formula & space group & system & method & result \\
\hline
triclinic C6H8O4 & P1, #1 & +3.6% biaxial strain in the (010) plane & HSE06+D3 & theoretical smallest direct gap 5.184 eV \\
Al7N3P3As & Imm2 & on the lattice of Ga7N3P3As & r2SCAN & theoretical smallest direct gap 0.596 eV \\
cubic Ca2Ta2O7 & Fd-3m, #227 & -1.6% uniaxial strain along [111] & HSE06 & theoretical smallest direct gap 3.749 eV; direction-averaged hole mass m_h (harmonic mean) 1.711 m_e; strain energy E_s 3.194 meV/atom; uniaxial stress (tension positive) -4.715 GPa \\
Hf4SnS6Se4 & P3m1 & at 0.5 GPa & rev-vdW-DF2 & theoretical smallest direct gap 1.154 eV \\
HfZrGe2O8 & P-42m & - & HSE06 & theoretical smallest direct gap 2.894 eV; median energy of optical excitations 10.44 eV \\
tetragonal RbNbO3 & P4mm, #99 & - & r2SCAN & theoretical smallest direct gap 3.090 eV \\
orthorhombic B4BiAsSb2 & Amm2, #38 & +1.6% biaxial strain in the (001) plane & evGW0@r2SCAN & theoretical smallest direct gap 0.847 eV; median energy of optical excitations 5.149 eV \\
Pb2SnTi3O9 & P4/mmm & - & r2SCAN & theoretical smallest direct gap 1.620 eV \\
monoclinic C12H8AgN5O3 & C2, #5 & at 1.5 GPa & HISS+SOC & theoretical smallest direct gap 3.616 eV \\
As4SO7 & P-1 & at 6 GPa & HSE06+D3(BJ) & theoretical smallest direct gap 3.649 eV \\
Cs2NaLi2Br5 & P1 & +3% uniaxial strain along [100], other dimensions held & HSE12 & theoretical smallest direct gap 5.737 eV \\
rhombohedral SrPdSb2O6 & R3, #146 & - & DD-PBE0 & theoretical smallest direct gap 1.574 eV \\